At the HSE06//r2SCAN+rVV10 level, Ge(100)-(2×1) whose dimer atoms each bear one H, after 18.8 O per nm² have adsorbed (A = 1.28 nm² per surface cell) (remark: a rebuilt layer, which a real surface needn't reach; r2SCAN+rVV10 missed its lab check on level shifts) shows a valence band maximum of the slab's upper half relative to vacuum of -6.73 eV and a conduction band minimum of the slab's upper half relative to vacuum of -4.98 eV.

According to HSE06//r2SCAN+rVV10, HCl/hydroxylated m-ZrO<sub>2</sub>(001), θ(HCl) = 7.5 nm⁻², bridging OH before adsorption 7.5 nm⁻² (A = 1.07 nm² per surface cell) (remark: a rebuilt layer, which a real surface needn't reach) has a valence band maximum of the slab's upper half relative to vacuum of -8.12 eV and a conduction band minimum of the slab's upper half relative to vacuum of -3.62 eV.